Formula	System	Method	Nearest Ni neighbour distance from the Mo solute [Å]	Nearest Al neighbour distance from the Mo solute [Å]	Bader charge of the Mo solute [e]	m_Hirshfeld of the Mo solute [μ_B]	Voronoi volume of the Mo solute [Å3]
Mo substituting for Al at the Σ3 (111)[1-10] symmetric tilt grain boundary in NiAl with the CsCl structure	most stable site, solute coverage of 1 atom per 0.57 nm²	r2SCAN	2.58	2.94	0.56	0.00	13.8